DFT results

We ran optB88-vdW//rev-vdW-DF2 on H loss from cyclo[C(CH2CH3)CH2CH2CH2CH2CH]* to the surface, giving cyclo[C(CH2CH3)CH2CH2CH2CHCH]* + H*, on Ru(10-15) (remark: the same calculation in rev-vdW-DF2 missed its lab check) and found that its forward barrier Ea,fwd, referenced to the adsorbed reactant is 0.08 eV and its apparent activation barrier, referenced to the gas-phase reactant is -1.99 eV.
When the reaction MoO2(acac)2* → MoO2(CH3C(O)CHC(CH2)O)(acac)* + H* on Mo(321) (acac: acetylacetonate) is calculated with optB88-vdW//rev-vdW-DF2 (remark: the same calculation in rev-vdW-DF2 missed its lab check), the forward barrier Ea,fwd, referenced to the adsorbed reactant is 0.19 eV and the apparent activation barrier, referenced to the gas-phase reactant is -6.35 eV.